Simulation summary

arsenopyrite-type RuSbTe, element: Sb
functional: r2SCAN
site-to-site spread in ¹²¹Sb Mössbauer isomer shift (max − min): 0.00 mm/s
quadrupole coupling eQV_zz of ¹²¹Sb: 14.13 mm/s

BiSbSi2Se6 in R3, element: Sb
functional: r2SCAN
site-to-site spread in ¹²¹Sb Mössbauer isomer shift (max − min): 0.00 mm/s
quadrupole coupling eQV_zz of ¹²¹Sb: 1.53 mm/s